Calculated properties

Pt(111)/amorphous ZrO2/Pt(111) stack, Zr atom (bonded to 6 O at 2.06 to 2.14 Å; 5.0 Å into the amorphous ZrO2 from the electrode's outer plane) in a stack by LAK ΔSCF on r²SCAN geometries (remark: atoms' shifts narrowly missed their lab check; one small model of the interface; the shift's zero is unsure by a few tenths of an eV) => ΔBE(Zr 3d) vs. the mean in amorphous ZrO2 at 3–5.5 Å from the metal -0.25 eV
wurtzite AlN with 33.3% Y on the cation sublattice, (0001) film at +1% biaxial strain, one quasi-random Al32Y16N48 cell by r²SCAN+rVV10 => Bader charge of Al (average) 2.48 e, Bader charge of Y (average) 1.96 e, Bader charge of N (average) -2.31 e
the reaction Ru(tmm)(CO)2* → Ru(tmm)(CO)* + CO* on Ru(10-15), tmm: trimethylenemethane by harmonic transition-state theory on r²SCAN+rVV10//rev-vdW-DF2 (remark: the same calculation in rev-vdW-DF2 missed its lab check on barriers) => log10 of the forward rate constant in s⁻¹ at 200 °C 10.7, log10 of the forward rate constant in s⁻¹ at 300 °C 11.2, log10 of the forward rate constant in s⁻¹ at 400 °C 11.6, lg(k_rev/s⁻¹) at 300 °C, site-normalised, unit coverages 8.6
aqueous species Cu(C6H5O2)(H2O)3⁺, square pyramidal, doublet, ligand bound by 1 phenolic O and 1 phenolic OH, protonated at coordinated phenolic O; ligand, in any protonation state: catecholate by ωB97M-V/SMD//B3LYP-D4 with 12 explicit outer waters (remark: a structure keeps a stray imaginary mode) => Σq_IAO(outer H2O) 0.40 e
Au [Fm-3m], Ni replacing Au at the coherent twin interface with (111) twin plane by r²SCAN => μ(Ni) at the nearest site to the fault plane 0.36 μ_B, magnetic moment of the nickel atom at a site remote from the fault plane 0.35 μ_B
amorphous mixed oxide of indium, gallium and zinc in the atomic proportions 4:1:1, In atom (bonded to 5 O at 2.04 to 2.16 Å), defect-free, quenched sample 1 by HSE06 on r²SCAN geometries (remark: such values missed their lab check, which had only other elements; a learned potential made the glass) => C_Q(¹¹⁵In) 166 MHz
wurtzite AlN with 8.33% B on the cation sublattice, stress-free, one quasi-random Al44B4N48 cell by r²SCAN => κ_⊥ (static, perpendicular to c, fixed strain) 8.18, κ_33 (static, fixed strain) 9.65
4H-SiC [P63mc], Cd on Si's site, on the 2b site with 4 C neighbours at a mean 1.89 Å by r²SCAN (remark: this charge state isn't settled) => minimum Cd–C interatomic distance in charge state +1 2.18 angstrom, off-center displacement of Cd (charge state +1) 0.01 angstrom
non-crystalline InGaZnO4 formed by cooling at 270 kelvin per picosecond, Ga atom (bonded to 4 O; 3.36 Å from the defect) at an O vacancy (charge 0; the missing O was bonded to 2 In and 1 Ga; nearest metals In at 1.0 Å, In at 2.2 Å, Ga at 2.9 Å, Ga at 3.4 Å and Zn at 3.7 Å) by LAK on r²SCAN geometries (remark: such values missed their lab check; a learned potential made the glass; the structure isn't a minimum in HSE06) => ⁷¹Ga quadrupole coupling constant (C_Q) -8.0 MHz
hydroxylated (101) surface of α-cristobalite SiO2, 4.9 OH nm⁻², all single silanols, reaction O-Zr(C5H5)(NMe2)2* + H → O-Zr(C5H5)(NMe2)* + HNMe2 (ligand's removal by a hydrogen atom; following O-H* + ZrCp(NMe2)3 → O-Zr(C5H5)(NMe2)2* + HNMe2; the grafted Zr is bonded to one O of the surface), 1.63 nm² cell by r²SCAN+rVV10 (remark: not checked against measurements) => overall reaction energy at the best site found, separated reactants to separated products -0.61 eV
amorphous Al2O3 surface with an F coverage of 7.2 nm⁻², reaction Al* + 3 F* + SiBr4(g) → Al vacancy + AlF2Br(g) + SiFBr3(g) at a top Al atom (originally bonded to 2 O and 2 F), 1.11 nm² cell by rev-vdW-DF2//r²SCAN+rVV10 (remark: r2SCAN+rVV10 missed its lab check on which materials etch; one patch of a glass that a learned potential made; the surface is metastable, as it has a lower form) => ΔE_rxn per atom removed (overall reaction) 2.52 eV
water attack on the SiN_x model cluster Si(NH2)2F-NHSiH3 in the aqueous phase with rupture of the Si–N bond, 3 further explicit waters, in pure water, associative path by DLPNO-CCSD(T)/CBS//B3LYP-D4 plus ωB97M-V/SMD solvation (remark: this method missed its lab check) => reactant-complex free energy at 25 °C, referenced to the free reactants 20.3 kJ mol⁻¹, relative Gibbs energy of TS1 (Si-O formation, 25 °C, separated reactants taken as zero) 47.5 kJ mol⁻¹, G_rel of the 1st intermediate (adduct, T = 25 °C, referenced to separated reactants) 46.3 kJ mol⁻¹, Gibbs free energy change from the isolated reactants to the second transition state (involving 3 H transfers) at 25 °C 74.7 kJ mol⁻¹, ΔG of the second intermediate vs. separated reactants (adduct, 25 °C) -24.4 kJ mol⁻¹, TS3 free energy referenced to the free reactants (H transfer, 25 °C) 34.1 kJ mol⁻¹